DFT results

Within BLYP+D3(BJ), Sr6CGeO2 [Imm2] is found to have a harmonic mean of the directional hole effective masses of 0.504 m_e. ScGaN2 [P3m1] (+4.5% biaxial strain in the (11-20) plane, other dimensions held) was studied in LDA (remark: doubtful), where its harmonic mean of the directional hole effective masses equals 0.982 m_e. Within PBE, NiBrI [R3m, rhombohedral] is found to have a harmonic mean of the directional hole effective masses of 0.698 m_e and a largest local magnetic moment (spin contribution) of 1.258 μB. KBiSn2O6 [Pmm2] was studied in PBE (remark: doubtful), where its harmonic mean of the directional hole effective masses equals 1.387 m_e. A two-dimensional crystal of GeBi₂Te₄ was studied in PBEsol, where its harmonic mean of the directional hole effective masses equals 0.555 m_e and its average in-plane Young's modulus Y2D equals 81.10 N/m. Ba₂ZrTiO₆ [P4/mmm, tetragonal] (ε = +4.5% along [001], all other strain components zero) was studied in LDA (remark: doubtful), where its harmonic mean of the directional hole effective masses equals 1.435 m_e. Li4ScNbN4 [P2/m] (-3% uniaxial strain along [100], other dimensions held) was studied in PBEsol, where its harmonic mean of the directional hole effective masses equals 0.465 m_e, its E_strained − E_unstrained equals 6.168 meV atom⁻¹ and its uniaxial stress (+ tensile, − compressive) equals -6.910 GPa. Within WC, cubic BaTiO₃ (remark: doubtful) is found to have a harmonic mean of the directional hole effective masses of 1.156 m_e. Within PBE, Sc₃GaAlN₅ [Cm, monoclinic] is found to have a harmonic mean of the directional hole effective masses of 0.458 m_e. La₂ScInO₆ [P4/mmm, tetragonal] was studied in PBEsol (remark: doubtful), where its harmonic mean of the directional hole effective masses equals 0.922 m_e. MgCd₂ZnTe₄ [I4̄, tetragonal] (-1% biaxial strain parallel to (001)) was studied in PBE, where its harmonic mean of the directional hole effective masses equals 0.223 m_e, its E_strained − E_unstrained equals 1.024 meV atom⁻¹ and its mean in-plane stress σ∥ (positive = tensile) equals -0.434 GPa. Ag2SO4 [Fddd] (on the lattice of Na2SO4) was studied in r²SCAN (remark: doubtful), where its harmonic mean of the directional hole effective masses equals 2.140 m_e.